DFT results

Within HSE, Ag on Al's site in wurtzite AlN in P63mc (charge -1, spin 1/2, about C3v symmetry, nucleus: N with 4 Al at 1.88 to 1.91 Å, 2.9 Å from the atom with the most spin, mean of 3 alike) is found to have a ¹⁴N principal hyperfine coupling constant (smallest in magnitude) of 1.38 MHz, a principal component of A(¹⁴N) with the second-largest magnitude of 1.41 MHz, an A(¹⁴N) principal value (largest in magnitude) of 4.60 MHz and a core polarisation term of the ¹⁴N isotropic HFCC of -0.95 MHz. SiH$_{2}$I$_{2}$(a) → SiH$_{2}$I(a) + I(a) on Si-terminated TaSi$_{2}$(10$\bar{1}$2) predosed to a coverage of 9.2 Cl atoms/nm² (surface cell area 1.53 nm²) was studied in harmonic transition-state theory on r2SCAN+rVV10//rev-vdW-DF2 (remark: the same calculation in rev-vdW-DF2 missed its lab check on clean surfaces' barriers; the surface itself rearranges; the layer rearranges into a higher form than its reference, and a lower one may exist; the layer has a lower arrangement that the search missed; the barrier may be too high, as the path starts above the reactants' lowest state; counts from the reactant's rearranged layer; the top may be too high, as its layer is in a higher form than the reactant's; may include a further rebuilding of the surface; the layer is metastable; DFT didn't follow the whole path), where its common logarithm of the rate constant of the back reaction in s⁻¹ per site, at 300 °C and unit coverages equals 1.8. Within HSE06 on r2SCAN geometries, a Ga atom (bonded to 4 O; 2.38 Å from the defect) at an O vacancy holding two H (charge +2; as one H on metal and a hydroxyl; the missing O was bonded to 3 Ga; nearest metals Ga at 1.9 Å, Ga at 2.3 Å, Ga at 2.5 Å, Ga at 2.7 Å and Ga at 2.9 Å) in amorphous form of Ga$_{2}$O$_{3}$ (remark: such values missed their lab check; a learned potential made the glass) is found to have a ⁷¹Ga quadrupolar coupling constant C_Q of 27.7 MHz. Within r²SCAN, the $\mathrm{F_{i}}$–$\mathrm{H_{i}}$ pair in fluorite CaF$_{2}$ (charge 0, C3v symmetry, local vibrational mode: the 2nd highest of 4, a bend or wag of H across its bond to F, 2-fold degenerate) is found to have a harmonic frequency of 1161 1/cm and a harmonic frequency with the defect's H replaced by D of 832 1/cm.